Calculated properties

## amorphous SiO2 with 4.1 OH per nm², reaction [C2H2N3]* + HfCp(NMe2)3 → NMe2* + [C2H2N3]Hf(C5H5)(NMe2)2 (HfCp(NMe2)3 = (cyclopentadienyl)tris(dimethylamido)hafnium) at a full inhibitor layer of 1,2,4-triazole (bound by triazole + OH* → C2H2N3* + H2O; 3.4 per nm²), less one molecule per cell,, 1.45 nm² cell
r2SCAN+rVV10 results
remark: not checked against measurements; a higher saddle may lie on the way; an unconfirmed saddle; one patch of a glass that a learned potential made; the slab has a lower form
apparent activation energy relative to the separated reactants: -0.32 eV
energy barrier with respect to the adsorbed state: 0.60 eV

## amorphous Al2O3 with 7.2 OH per nm², reaction O-H* + MoO2Cl2 → O-MoO2Cl* + HCl at a full inhibitor layer of dichlorodimethylsilane (bound by SiMe2Cl2 + H* → SiC2H6Cl* + HCl; 3.6 per nm²), 1.11 nm² cell
ωB97M-V//r2SCAN+rVV10 results
remark: not checked against measurements; one patch of a glass that a learned potential made; the slab has a lower form
apparent activation energy relative to the separated reactants: 1.76 eV
energy barrier with respect to the adsorbed state: 2.24 eV
E(adsorbed products) − E(separated reactants): 1.39 eV
reaction energy between isolated reactants and isolated products: 0.69 eV

## hydroxylated m-ZrO2(-111) slab carrying 4.5 bridging OH per nm², reaction O-[C4H12NSi]* + Hf(NMe2)4 → O-Hf(NMe2)3* + [C4H12NSi]NMe2* (Hf(NMe2)4 = tetrakis(dimethylamido)hafnium) at a full inhibitor layer of bis(dimethylamino)dimethylsilane (bound by SiMe2(NMe2)2 + H* → SiC4H12N* + C2H7N; 2.3 per nm²), lateral cell area: 1.33 nm²
HSE06-D3(BJ)//r2SCAN+rVV10 results
remark: not checked against measurements; from a constrained structure, not a true saddle; the reference layer relaxed to a lower form
apparent activation energy relative to the separated reactants: 3.36 eV
energy barrier with respect to the adsorbed state: 4.00 eV

## amorphous WO3 with 4.1 OH per nm² (a model of tungsten's native oxide), reaction MoCl5 → MoCl4* + Cl* at a full inhibitor layer of (dimethylamino)trimethylsilane (bound by SiMe3(NMe2) + H* → SiC3H9* + C2H7N; 2.7 per nm²), 1.46 nm² cell
r2SCAN+rVV10 results
remark: not checked against measurements; a higher saddle may lie on the way; an unconfirmed saddle; one patch of a glass that a learned potential made
apparent activation energy relative to the separated reactants: 0.55 eV
energy barrier with respect to the adsorbed state: 1.03 eV
TS energy on the inhibited surface relative to that on the uninhibited surface, each at its best site: 1.29 eV

## bare Ru(0001), reaction Hf(OtBu)4 → C16H35HfO4* + H* (by C-H scission; Hf(OtBu)4 = tetrakis(tert-butoxo)hafnium) at a full inhibitor layer of acetic acid (bound by AcOH → C2H3O2* + ½ H2; 7.6 per nm²), less one molecule per cell,, 1.57 nm² cell
rev-vdW-DF2//r2SCAN+rVV10 results
remark: not checked against measurements
apparent activation energy relative to the separated reactants: 1.65 eV
energy barrier with respect to the adsorbed state: 2.27 eV
TS energy on the inhibited surface relative to that on the uninhibited surface, each at its best site: 3.20 eV
E(adsorbed products) − E(separated reactants): 1.24 eV

## clean W(110) surface, reaction MoCp2H2 → C10H11Mo* + H* (by C-H scission; MoCp2H2 = bis(cyclopentadienyl)dihydridomolybdenum) at a full inhibitor layer of bis(dimethylamino)dimethylsilane (bound by SiMe2(NMe2)2 → SiC4H12N* + C2H6N*; 1.3 per nm²), lateral cell area: 1.48 nm²
rev-vdW-DF2//r2SCAN+rVV10 results
remark: not checked against measurements; an unconfirmed saddle; other bonds change too; the inhibitors move aside, over an unknown barrier; the top may be a constrained point on the way into the layer
apparent activation energy relative to the separated reactants: 0.51 eV
energy barrier with respect to the adsorbed state: 1.10 eV

## clean Co(0001) surface, reaction MoO2Cl2 → MoOCl2* + O* at a full inhibitor layer of (dimethylamino)trimethylsilane (bound by SiMe3(NMe2) → SiC5H14N* + ½ H2; 2.0 per nm²), less one molecule per cell,, lateral cell area: 1.47 nm²
r2SCAN+rVV10 results
remark: not checked against measurements
apparent activation energy relative to the separated reactants: -2.33 eV
energy barrier with respect to the adsorbed state: 0.50 eV
TS energy on the inhibited surface relative to that on the uninhibited surface, each at its best site: -0.33 eV
E(adsorbed products) − E(separated reactants): -2.34 eV

## hydrogenated a-SiC containing 42 atom % H (Si40C44H60 supercell), reaction Si-H + H2 → Si-H + H2 of one molecule with one Si-H bond, typical-bond average, N = 3
r2SCAN on r2SCAN+rVV10 geometries results
remark: barely checked against measurements; the glass is a bond-switching model; probably about 0.2 eV too low, to judge by coupled cluster on molecules
reaction barrier measured from the free molecule and the empty glass: 2.78 eV
activation barrier ΔE‡ referenced to the molecule's most stable precursor state at the bond: 2.54 eV

## hydroxyl-covered (-111) face of monoclinic-phase HfO2 with 2.3 singly coordinated and 2.3 bridging OH species per nm², reaction O-H* + SiMe3(NMe2) → O-SiMe3* + HNMe2 (SiMe3(NMe2) = (dimethylamino)trimethylsilane), lateral cell area: 1.31 nm²
HSE06-D3(BJ)//r2SCAN+rVV10 results
remark: r2SCAN+rVV10 missed its lab check on barriers; the reference surface relaxed to a lower form
apparent activation energy relative to the separated reactants: -0.55 eV

## SiOCN glass (H atomic fraction 11%, model stoichiometry Si40O40N18C10H14), reaction Si-O + H2O → Si-OH + H-O of one molecule with one Si-O bond, cleavage of one 1.67 Å bond chosen for a low-lying product, between an attacked Si bonded to 3 O and 1 C and a leaving O bridging 2 Si at an angle of 172°
r2SCAN on r2SCAN+rVV10 geometries results
remark: barely checked against measurements; the glass is a bond-switching model; probably about 0.2 eV too low, to judge by coupled cluster on molecules
reaction barrier measured from the free molecule and the empty glass: 1.21 eV
activation barrier ΔE‡ referenced to the molecule's most stable precursor state at the bond: 1.64 eV

## clean Mo(110) surface, reaction Mo(CO)6 → Mo(CO)5* + CO*, lateral cell area: 1.12 nm²
optB88-vdW//r2SCAN+rVV10 results
remark: r2SCAN+rVV10 missed its lab check on barriers; a higher saddle may lie on the way
apparent activation energy relative to the separated reactants: -4.32 eV

## clean Cu(111) surface, reaction RuO4 → RuO3* + O* at a full inhibitor layer of 2,2,6,6-tetramethyl-3,5-heptanedione (enol) (bound by Hthd → C11H19O2* + ½ H2; 1.3 per nm²), lateral cell area: 1.48 nm²
r2SCAN+rVV10 results
remark: not checked against measurements; from a constrained structure, not a true saddle; the inhibitors move aside, over an unknown barrier
apparent activation energy relative to the separated reactants: -3.48 eV
energy barrier with respect to the adsorbed state: 0.61 eV
TS energy on the inhibited surface relative to that on the uninhibited surface, each at its best site: -0.67 eV

## amorphous Si3N4 with 4.3 NH2 and 4.3 NH per nm², reaction [CH3O3S]* + Mo(CO)6 → [CH3O3S]Mo(CO)5* + CO at a full inhibitor layer of methanesulfonic acid (bound by MeSO3H + NH2* → CH3SO3* + NH3; 3.4 per nm²), 1.16 nm² cell
ωB97M-V//r2SCAN+rVV10 results
remark: not checked against measurements; its edge-sharing tetrahedra may be unusually reactive; one patch of a glass that a learned potential made; the slab has a lower form
apparent activation energy relative to the separated reactants: 0.57 eV
energy barrier with respect to the adsorbed state: 1.30 eV
E(adsorbed products) − E(separated reactants): 0.31 eV
reaction energy between isolated reactants and isolated products: 0.32 eV

## Si(100)-(2×1):H with one H per dimer atom, reaction Si-H* + SiH3Cl → Si-Cl* + SiH4, lateral cell area: 1.18 nm²
ωB97M-V//r2SCAN+rVV10 with a CCSD(T) cluster correction results
remark: r2SCAN+rVV10 missed its lab check on barriers
apparent activation energy relative to the separated reactants: 1.62 eV

## amorphous TiO2 with 4.1 OH per nm², reaction O-H* + MoCl5 → O-MoCl4* + HCl at a full inhibitor layer of trimethoxy(propyl)silane (bound by Si(nPr)(OMe)3 + H* → SiC5H13O2* + CH4O; 2.0 per nm²), 1.46 nm² cell
optB88-vdW//r2SCAN+rVV10 results
remark: not checked against measurements; from a constrained structure, not a true saddle; one patch of a glass that a learned potential made
apparent activation energy relative to the separated reactants: -0.17 eV
energy barrier with respect to the adsorbed state: 0.80 eV
TS energy on the inhibited surface relative to that on the uninhibited surface, each at its best site: 0.73 eV

## clean (100)-oriented TiN surface, reaction RuO4 → RuO3* + O* at a full inhibitor layer of HCOOH (bound by HCOOH → CHO2* + ½ H2; 5.6 per nm²), less one molecule per cell,, lateral cell area: 1.78 nm²
r2SCAN+rVV10 results
remark: not checked against measurements
apparent activation energy relative to the separated reactants: -4.09 eV
energy barrier with respect to the adsorbed state: 0.68 eV
TS energy on the inhibited surface relative to that on the uninhibited surface, each at its best site: 2.90 eV
E(adsorbed products) − E(separated reactants): -4.15 eV